{"compound": "clean silicon (001) surface with a 2×1 reconstruction", "system": "reaction H2S(g) → SH* + H* (dissociative adsorption) at facing atoms of two dimer rows (bare Si and bare Si), 2.36 nm² cell", "method": "r2SCAN+rVV10", "remark": "not checked against measurements", "adsorption energy prior to reaction, negative for binding [eV]": -1.01}
{"compound": "a-SiO2 with F at an areal density of 4.1 × 10¹⁴ cm⁻²", "system": "etch step (*O)SiF3 + HCl(g) → *OH + SiClF3(g) (HCl breaking the last Si-O back bond; once the site has reacted with 2 HF), at the Si that starts bonded to F at 1.56, F at 1.57, F at 1.57 and O at 1.60 Å, whose 1.60 Å bond breaks, 1.45 nm² cell", "method": "HSE06-D3(BJ)//r2SCAN+rVV10 with a CCSD(T) cluster correction", "remark": "not checked against measurements; one patch of a glass that a learned potential made; one site of one small amorphous model; the surface is metastable, as it has a lower form", "pre-reaction adsorption energy (negative = favorable) [eV]": -0.21, "ΔE_rxn with reactants and products at infinite separation [eV]": 0.62, "reaction energy ΔEr (free reactants to adsorbed products, desorption excluded) [eV]": 0.23, "desorption energy E_des of the volatile product [eV]": 0.39}
{"compound": "(110) face of GaAs with no preadsorbed species", "system": "etch step *GaCl2 + HCl(g) → *GaCl2-Cl + H (on 1 As), where Cl is shared with Ga (HCl splitting its H-Cl bond; once the site has reacted with 2 HCl), 1.35 nm² cell", "method": "HSE06-D3(BJ)//r2SCAN+rVV10", "remark": "not checked against measurements", "pre-reaction adsorption energy (negative = favorable) [eV]": -0.44, "E_rxn (product minus isolated reactants) [eV]": -0.87}
{"compound": "uncovered Pt(111) surface", "system": "reaction WF6 → WF5* + F* (dissociative adsorption), 1.07 nm² cell", "method": "r2SCAN+rVV10", "remark": "not checked against measurements; its electronic state is in doubt", "adsorption energy prior to reaction, negative for binding [eV]": -0.44, "energy change on going from the separated reactants to the product [eV]": 0.44, "reaction energy relative to the separated reactants, product at the best site found [eV]": 0.38}
{"compound": "adsorbate-free InAs(110)", "system": "reaction H2Se(g) → SeH* + H* (dissociative adsorption; SeH goes to the In atom and H to the As atom) at two bonded surface atoms (bare In and bare As), 1.57 nm² cell", "method": "HSE06-D3(BJ)//r2SCAN+rVV10", "remark": "not checked against measurements", "adsorption energy prior to reaction, negative for binding [eV]": -0.96, "energy change on going from the separated reactants to the product [eV]": -1.21}
{"compound": "fluorinated β-Ga2O3(010), with 11.6 F per nm²", "system": "ligand transfer F* + SiCl2(CH3)2 → Cl* + SiFCl(CH3)2, which hands Cl to a top Ga atom (originally bonded to 3 F and 2 O), 1.37 nm² cell", "method": "rev-vdW-DF2//r2SCAN+rVV10", "remark": "not checked against measurements; the surface is metastable, as it has a lower form", "pre-reaction adsorption energy, negative for a bound state [eV]": -0.74, "energy of the adsorbed products relative to the separated reactants, before desorption [eV]": -0.98}
{"compound": "hydroxylated anatase TiO2(001), OH_t density = 4.7 nm⁻² (t = terminal)", "system": "reaction O-TiBr3* + H2O → O-TiBr2(OH)* + HBr (co-reactant's ligand exchange; following O-H* + TiBr4 → O-TiBr3* + HBr; the grafted Ti is bonded to one O and one OH of the surface), 1.28 nm² cell", "method": "ωB97M-V//r2SCAN+rVV10", "remark": "not checked against measurements", "adsorption energy prior to reaction, negative for binding [eV]": -0.90, "energy of the separated products relative to the separated reactants [eV]": 0.03, "energy of the separated products relative to the separated reactants, at the best site found [eV]": -0.24, "E(adsorbed products) − E(separated reactants), before desorption [eV]": -0.33, "energy of desorption of the gaseous product [eV]": 0.36}
{"compound": "slab of Ge(110) whose top-layer atoms are each capped with one H", "system": "etch step (*Ge)(*GeH)2Ge(CH3) + HCl(g) → (*Ge)(*GeH)GeCl(CH3) + *GeH2 (HCl breaking the Ge-Ge chain bond), 1.36 nm² cell", "method": "rev-vdW-DF2//r2SCAN+rVV10", "remark": "not checked against measurements", "pre-reaction adsorption energy (negative = favorable) [eV]": -0.16, "E_rxn (product minus isolated reactants) [eV]": 1.18, "reaction energy at the most favourable site found (product relative to separated reactants) [eV]": 0.97}
{"compound": "β-Si3N4(0001) with 6.0 NH2 and 6.0 NH per nm²", "system": "reaction NH2* + aniline → NHPh* + NH3 (surface group's replacement), 1.50 nm² cell", "method": "HSE06-D3(BJ)//r2SCAN+rVV10 with a ωB97M-V cluster correction", "remark": "not checked against measurements", "adsorption energy prior to reaction (negative values indicate binding) [eV]": -0.61, "reaction energy with reactants and products at infinite separation [eV]": 0.13, "energy of reaction with all products still adsorbed, relative to the isolated reactants [eV]": -0.13, "volatile by-product desorption energy [eV]": 0.26}
{"compound": "hydroxylated monoclinic HfO2 (-111) with terminal OH, bridging OH and H2O densities of 2.3, 2.3 and 2.3 nm⁻² respectively", "system": "reaction O-H* + TiCl4 → O-TiCl3* + HCl (first ligand exchange), 1.31 nm² cell", "method": "RPBE//r2SCAN+rVV10", "remark": "not checked against measurements; includes a rearrangement of the surface; other bonds change too", "adsorption energy prior to reaction (negative values indicate binding) [eV]": 0.15}
{"compound": "uncovered Al(111) surface", "system": "reaction Ti(NMe2)4 → Ti(NMe2)3* + NMe2* (dissociative adsorption), 1.10 nm² cell", "method": "rev-vdW-DF2//r2SCAN+rVV10", "remark": "not checked against measurements", "adsorption energy prior to reaction, negative for binding [eV]": -1.31, "energy change on going from the separated reactants to the product [eV]": -1.13}
{"compound": "pristine wurtzite ZnO(10-10)", "system": "etch step SF4(g) → F (on 2 Zn) + SF3 (on 1 O) (SF4 breaking its S-F bond), 1.34 nm² cell", "method": "r2SCAN+rVV10", "remark": "not checked against measurements; the adsorbed state is a chemically bound adduct; the path starts from an adduct", "pre-reaction adsorption energy (negative = favorable) [eV]": -1.50}